First-principles data

Crystal & Space group & Functional & K0 [GPa] \\
\hline
Ca3SiO & #221 & r2SCAN+rVV10 & 68 \\
TaNiGe & #62 & DFT-r2SCAN & 218 \\
PdP4F12 & #217 & r2SCAN+rVV10 & 13 \\
MgZnSi2O6 & #146 & DFT-r2SCAN & 254 \\
Sr2Pt2In & #15 & r2SCAN+rVV10 & 71 \\
Ti5CuSb3 & #193 & DFT-r2SCAN & 129 \\
LiSrCo25Ni15Al4B12 & #160 & DFT-r2SCAN & 212 \\
Ca2MgTeSe2 & #71 & r2SCAN+rVV10 & 52 \\
rock-salt ScC & - & DFT-r2SCAN & 161 \\
CsHf4Zr2N7 & #166 & DFT-r2SCAN & 182 \\
Na3SrTa4O12 & #204 & DFT-r2SCAN & 150 \\
filled skutterudite LaRu4As12 & - & DFT-r2SCAN & 137 \\
Co3NiAlSi3 & #1 & DFT-r2SCAN & 223 \\
Li4CaMg2Ge2N6 & #2 & DFT-r2SCAN & 77 \\
HfNb3O6 & #148 & DFT-r2SCAN & 152 \\
Cs2YCuP2 & #115 & r2SCAN+rVV10 & 30 \\
Ca3Mo2O7 & Cmc21 & DFT-r2SCAN & 157 \\
Cu2SiSe2S & #36 & r2SCAN+rVV10 & 81 \\
Cu2PdMoTe4 & #111 & DFT-r2SCAN & 39 \\
Hf3ZrAsN4Te & #156 & DFT-r2SCAN & 146 \\
Ni20Zn2GaB6 & Fm-3m & DFT-r2SCAN & 233 \\
TaNb2Re3 & #6 & DFT-r2SCAN & 277 \\
Li4Mg5Ta2O12 & #5 & DFT-r2SCAN & 131 \\
beta'-Mo9O26 & - & r2SCAN+U & 99 \\